| Compound | Case | Theory | Remark | Thermodynamic transition level ε(+1/0) relative to the valence band maximum of amorphous ZrO2 [eV] | Thermodynamic transition level ε(0/-1) relative to the valence band maximum of amorphous ZrO2 [eV] | Thermodynamic transition level ε(-1/-2) relative to the valence band maximum of amorphous ZrO2 [eV] |
|---|---|---|---|---|---|---|
| V_O defect in the interface region of a-ZrO2 on a-Al2O3 | distance to interface 1 = 4.2 Å, in a-ZrO2, Zr coordination number 3 | TASK | one site in one model; the glass itself may hold the carrier; the same calculation in HSE06 missed its lab check | 3.96 | 4.23 | 4.33 |